Simulation summary

We ran r²SCAN ΔSCF on r²SCAN+rVV10 geometries on a C atom (in C3H9AlN; bonded to 3 H and N; one of 3 alike) of reacted AlH3(NMe3) (split into C3H9AlN (on Ir) and 3 × H (on Ir)) on pristine Ir(111) (adsorbed at a surface density of 0.98 × 10¹⁴ per cm²) (remark: its lab check passed, but had no case like this; other products may be lower; the hole is probably overscreened in this small cell; a charge-transfer final state, so the main line may lie higher) and found that its E_B(C 1s) (E_F = 0, calibrated to one experimental line) is 287.74 eV.
When the elementary step CH2CHN* → CHCHN* + H* at the Al/Ni-terminated (110) surface of NiAl is calculated with harmonic transition-state theory on r²SCAN+rVV10//rev-vdW-DF2 (remark: the same calculation in rev-vdW-DF2 missed its lab check on barriers), the log10(k_f/s⁻¹) at 200 °C is 7.2, the log10(k_f/s⁻¹) at 300 °C is 8.2, the log10(k_f/s⁻¹) at 400 °C is 8.9 and the lg(k_rev/s⁻¹) at 300 °C, site-normalised, unit coverages is 7.8.
We ran HSE06 on Cr on Si's site in β-Si3N4 (space group P63/m) (charge -2, spin 2, about Cs symmetry, nucleus: Si with 4 N at 1.64 to 1.76 Å, 3.08 Å from the atom with the most spin, mean of 2 alike) (remark: the isotropic part lacks core polarization) and found that its ²⁹Si HFC A_xx (principal value of smallest magnitude) is -6.46 MHz, its ²⁹Si A-tensor principal component of second-largest magnitude is -7.11 MHz and its ²⁹Si principal hyperfine coupling constant of largest magnitude is -8.31 MHz.
We ran LAK on r²SCAN geometries on an O atom (bonded to 1 In and 2 Ga; 2.65 Å from the defect) at an O vacancy holding two H (charge 0; as two H on metals; the missing O was bonded to 1 In, 1 Ga and 2 Zn; nearest metals Zn at 1.7 Å, Ga at 1.9 Å, Zn at 2.3 Å, In at 2.4 Å and Zn at 3.5 Å) in amorphous mixed oxide of indium, gallium and zinc in the atomic proportions 1:3:2 (remark: such values missed their lab check; a learned potential made the glass) and found that its ¹⁷O NMR quadrupolar coupling parameter C_Q is 4.93 MHz.
When an O atom (bonded to 2 Si at 1.65 to 1.75 Å with an angle of 142°; 2.5 Å from the defect's centre; 2.1 Å into the Si from the interface) at a regular Si-Si bond with added H (charge -1; 1.6 Å into the Si from the interface) in a stack of Si(001) with an overlayer of SiO2 (model 2) is calculated with PBEsol ΔSCF on HSE06 geometries (remark: atoms' shifts narrowly missed their lab check; one small model of the interface; includes this model's interface dipole), the ΔE_B(O 1s) referenced to the average line position inside the a-SiO2 layer without the defect is -2.51 eV, the O 1s initial-state shift with respect to the average binding energy in the interior of the amorphous SiO2 without the defect is -0.67 eV and the O 1s binding energy shift arising from final-state effects, relative to the average line inside the amorphous SiO2 in the absence of the defect is -1.84 eV.
We ran rev-vdW-DF2 with HSE06 band edges on a platinum dopant on a titanium site (Pt(Ti)) in anatase TiO2 (space group I41/amd) (chemical potentials referenced to the elemental phases) (remark: not checked against measurements) and found that its formation energy ΔE_f with the Fermi level at the center of the bandgap is 8.95 eV and its thermodynamically stable charge state at E_F = E_VBM + E_g/2 is 0.00 e.
We ran r²SCAN+rVV10 on the etch step (*O)SiF3 + H2(g) → *OH + SiHF3(g) (H2 breaking the last Si-O back bond; once the site has reacted with 2 HF) on single-silanol-terminated (101) surface of α-cristobalite SiO2 with a hydroxyl density of 4.9 nm⁻² (cell area 1.63 nm²) and found that its Si-H distance at the transition state (a bond that the reaction forms) is 1.65 Å, its O-H distance at the transition state (a bond that the reaction forms) is 1.22 Å, its TS bond distance of the H–H bond cleaved in the reaction is 1.03 angstrom, its silicon–oxygen separation in the transition state for the bond that breaks is 1.93 angstrom and its lower bound on the wavenumber of the unstable (imaginary) mode at the TS is 1106 cm^-1.
We ran ωB97M-V/SMD//B3LYP-D4 on the second transition state in the aqueous cleavage of the Si-O bond of Si(OSiH3)2(CH3)-OSiH3 (a cluster model of a low-k organosilicate) by water (helped by H3PO4) (3 further explicit waters, etchant at 1 mol/L, associative path; at this point: Si-O breaks and 2 H transfers) and found that its WBI of the Si–O bond to the leaving group is 0.20, its IAO charge on the central Si atom is 1.78 e and its net atomic charge of the leaving O from IAO population analysis is -0.86 e.
When the elementary step CH2CHCCH2* + O* → CH2CCHCH* + OH* on Rh(111) is calculated with harmonic transition-state theory on rev-vdW-DF2 (remark: this method missed its lab check on barriers), the log10 of the site-normalized forward rate constant in s⁻¹ at unit coverages, 200 °C is -0.6, the log10 of the site-normalized forward rate constant in s⁻¹ at unit coverages, 300 °C is 1.9, the log10 of the site-normalized forward rate constant in s⁻¹ at unit coverages, 400 °C is 3.6 and the lg(k_rev/s⁻¹) at 300 °C, site-normalised, unit coverages is 2.9.
When randomly located carbon interstitial defects (C_i) in Co (space group P63/mmc) (defect-to-lattice-site ratio 3.1:100, initial spin moments aligned parallel) is calculated with LDA on PBEsol geometries, the Fermi-level DOS per atom is 0.87 states/(eV atom).
When electron-impact ion-pair formation from gas-phase TaF5(OH2) giving TaF4(OH2)⁺ and F⁻ is calculated with ωB97M-V//ωB97X-D3(BJ) (remark: not checked against measurements), the thermodynamic energy threshold E_thr at 0 K is 9.52 eV.
When a Zn atom (bonded to 4 O; 3.34 Å from the defect) at an O vacancy holding one H (charge +1; as H on metal; the missing O was bonded to 2 In, 1 Ga and 1 Zn; nearest metals Ga at 2.0 Å, In at 2.3 Å, Zn at 2.3 Å, In at 2.4 Å and Zn at 3.3 Å) in InGaZnO4 in the amorphous phase is calculated with HSE06 on r²SCAN geometries (remark: such values missed their lab check; a learned potential made the glass), the C_Q (e²qQ/h) of ⁶⁷Zn is -24.6 MHz.
We ran rev-vdW-DF2 on C2H2 adsorbed on the N termination of epsilon-TaN(10-11) (remark: this method missed its lab check) and found that its ΔE_ads (negative for stable adsorption) is -3.64 eV and its formation energy referenced to gas-phase CH4 and H2 is 0.86 eV.
We ran rev-vdW-DF2 on the reaction Ni(dmap)2* → Ni(CH3N(CH3)CHCH(CH3)O)(dmap)* + H* on Si-terminated NiSi2(111) (dmap: 1-dimethylamino-2-propoxide) and found that its TS C···H distance (bond cleavage) is 2.17 angstrom, its rigid-slab imaginary frequency at the first-order saddle point, given as a positive number is 193 cm^-1, its total net Bader charge of the adsorbed species in the TS geometry is -0.78 e and its ΔE_ZPE‡ for the forward reaction is -0.22 eV.
When acac/Mo(110) (1.75 nm² cell, acac: acetylacetonate) is calculated with rev-vdW-DF2, the WF at 0.6 per nm² is 4.44 eV, the Bader net charge per adsorbed species (mean) at 0.6/nm² is -1.59 e, the WF at 1.1 per nm² is 4.14 eV, the Bader net charge per adsorbed species (mean) at 1.1/nm² is -1.62 e, the WF at 1.7 per nm² is 3.88 eV and the Bader net charge per adsorbed species (mean) at 1.7/nm² is -1.64 e.
We ran DD-PBE0 on oxygen vacancy in amorphous indium–gallium–zinc oxide (In:Ga:Zn atomic ratio 2:1:3) (162-atom model no. 1) (remark: a learned potential made the glass; not checked against measurements; corrected for the glass's own relaxation) and found that its effective long-range hopping barrier with the deepest site as energy zero, charge +2 is 1.73 eV.
We ran r²SCAN with semicore states on an O atom (bonded to 3 In and 1 Zn at 2.11 to 2.26 Å) in amorphous ternary oxide containing indium and zinc in a mole ratio of 5 to 1 (defect-free, melt-quenched sample 2) (remark: such values missed their lab check; a learned potential made the glass) and found that its ¹⁷O NMR quadrupolar coupling parameter C_Q is -1.46 MHz.
When the vacancy–niobium complex (V(O)–Nb(Hf)) in monoclinic HfO2 (O site in a shell of 3 Hf, mean radius 2.08 Å, charge states +2 and +1 with net moments of 1 μB and 0 μB respectively) is calculated with HSE06 (remark: a lower electronic state was found; the host also self-traps holes; such energies were too low in their lab check), the vertical optical emission energy, defect to valence band, charge +1 before capture is 2.51 eV and the vertical hole photoionization energy of the defect in charge state +2 is 4.54 eV.
We ran LDA on a (110) superlattice of rutile TiO2 and HfO2 (2 and 2 cation planes in turn, stress-free, space group P-1, the ideal rutile cell's axes a ≤ b, single domain at 0 K and fixed strain) (remark: the same calculation in r2SCAN+rVV10 missed its lab check; undoped rutile TiO2 comes out much too soft) and found that its average static dielectric constant is 50.3, its static ε_r normal to the layers is 43.5, its total (electronic + ionic) dielectric constant along a is 34.6, its static permittivity in the b direction is 36.2 and its static permittivity parallel to the c axis is 80.1.
When Ru on Si's site in 3C-SiC (space group F-43m) (in its lowest form at each charge) is calculated with DD-r²SCAN (remark: not checked against measurements), the minimum principal component of the elastic dipole tensor, charge state +1, Fermi level at the valence band maximum (positive for expansion) is 5.9 eV, the middle principal elastic dipole moment at charge +1, Fermi level at VBM (sign convention: positive expands the crystal) is 5.9 eV and the maximum eigenvalue of the elastic dipole tensor P_ij for q = +1 and E_F = E_VBM (positive = expansive) is 7.7 eV.
When ML NbOCl2 (structure type: NbOI2) (under +1% biaxial strain, homogeneous polarization switching with fixed lattice constants) is calculated with r²SCAN (remark: not checked against measurements), the switching barrier is 59.52 meV per 8-atom cell.
We ran r²SCAN-D4/SMD//B3LYP-D4 on the aqueous Y(OH)F(H2O)-OY(OH)2(H2O) + HF reaction (Y–O cleavage, Y2O3 cluster model) (3 extra explicit H2O, [etchant] = 1 M, incoming ligand coordinates to the metal first) (remark: this method missed its lab check; the change with temperature is unreliable; another path, with a much lower barrier, may be taken instead; the metal has fewer neighbors than in many solids, so may react far more easily than its film; the metal may hold too few waters; ωB97M-V's barriers on metals are below measured ones; forms with a further bridge, which can be much lower, were left out) and found that its log10 of the pseudo-first-order Eyring rate constant per bond in s⁻¹ at 80 °C and 1 mol/L etchant is 6.9.
We ran HSE06 on the sulfur–boron complex (S(Si)–B(Si)) in diamond cubic Si (charge 0, spin 1/2, about C3v symmetry, nucleus: Si with 1 B at 2.02 Å and 3 Si at 2.36 to 2.38 Å, 2.02 Å from the atom with the most spin, mean of 3 alike) (remark: probably depends on the cell's size) and found that its spin-up minus spin-down electron count in the atom's Voronoi cell is 0.013 electrons, its s-orbital spin population in the atom's PAW sphere is -0.002 electrons, its atomic p spin population ρ_p (PAW sphere) is -0.006 electrons and its integrated d spin density inside the atomic PAW sphere is 0.006 electrons.
When the reaction Si(OH)3-OHf(OH)3 + H2O assisted by H3PO4 (aqueous Si–O cleavage, Hf silicate cluster model) (associative attack at 1 molar etchant, with 3 more water molecules included explicitly) is calculated with PBE0-D3(BJ)/SMD//B3LYP-D4 (remark: this method missed its lab check; in ωB97M-V/SMD it lies below a neighboring minimum, so is no barrier from that side; includes the metal's uptake of water; the metal may hold too few waters; forms with a further bridge, which can be much lower, were left out), the free energy at 25 °C of the third activated complex (cleavage of the Si-O bond) with the separated reactants taken as zero is 11.0 kJ mol⁻¹.